Simulation summary

formula	system	method	remark	defect level (+2/0) above EV of 4H-SiC [eV]	+2/0 transition level below the CBM of 4H-SiC [eV]	Fermi level above the amorphous SiO2 VBM at which charge states +2 and 0 have equal formation energy [eV]	conduction band minimum of amorphous SiO2 minus the (+2/0) charge transition level [eV]
near-interface oxygen vacancy at SiO2/4H-SiC(11-20)	d = 2.2 Å from interface 2 into a-SiO2, local coordination 2 × Si	hybrid DFT (HSE06)	one site in one model; one charge is only metastable; not converged with the cell's size; this method missed its lab check	-0.35	3.48	1.81	5.66